Calculations on Va_In^{×} in InPd2Th2 [P4/mbm] (30-site supercell, all Δμ = 0 relative to the elemental phases) with DFT-PBEsol yield an E_f of 2.54 eV.
Calculations on Va_Pd^{×} in Au2Pd2V [I4/mmm] (25-site supercell, all Δμ = 0 relative to the elemental phases) with DFT-HSE06 (remark: doubtful: it includes the strain energy of another functional's geometry) yield an E_f of 1.84 eV.
With r2SCAN+rVV10, we obtain for Va_Te^{×} (site 4 of 7) in ScGeSb3Te7 [P3m1] (36-site supercell, all Δμ = 0 relative to the elemental phases) an E_f of 1.76 eV.
Calculations on a neutral Rh vacancy (site 2 of 2) in Ba2Rh [P-3m1] (36-atom cell, Ba-rich) with WC (remark: doubtful: it includes the strain energy of another functional's geometry) yield an E_f of -0.39 eV.
Calculations on Hf_i^{×} in Hf3C2Sb [P63/mmc] (36-site supercell, all Δμ = 0 relative to the elemental phases) with DFT-HSE06 (remark: doubtful: it includes the strain energy of another functional's geometry) yield an E_f of 4.81 eV.
With OFR2, we obtain for Ag_Mg^{×} in AgAuZrMg [F-43m] (32-site supercell, all Δμ = 0 relative to the elemental phases) (remark: doubtful: it includes the strain energy of another functional's geometry) an E_f of 0.69 eV.
Calculations on Va_Ba^{×} in PbScBa2O6 [Fm-3m] (30-site supercell, all Δμ = 0 relative to the elemental phases) with r2SCAN+rVV10 yield an E_f of 10.73 eV.
Calculations on Va_Zn^{×} in ZnRu4Hf5 [P4/mmm] (40-site supercell, all Δμ = 0 relative to the elemental phases) with PET-OMat-S (machine-learned potential) yield an E_f of 1.55 eV.
With rev-vdW-DF2, we obtain for Mg_Al^{×} in Al3IrMg2 [R-3m] (24-site supercell, all Δμ = 0 relative to the elemental phases) (remark: doubtful: it includes the strain energy of another functional's geometry) an E_f of 0.55 eV.
Calculations on Nb_Ti^{×} in WNbTiN3 [P3m1] (24-site supercell, all Δμ = 0 relative to the elemental phases) with WC (remark: doubtful: it includes the strain energy of another functional's geometry) yield an E_f of 0.88 eV.
Calculations on Va_Al^{×} in Al2Zn2Y [I4/mmm] (25-site supercell, all Δμ = 0 relative to the elemental phases) with PET-OMat-S (machine-learned potential) yield an E_f of 1.41 eV.
Calculations on C_i^{×} in Ta4Zr3C7 [P1] (42-site supercell, all Δμ = 0 relative to the elemental phases) with DFT-PBEsol yield an E_f of 3.66 eV.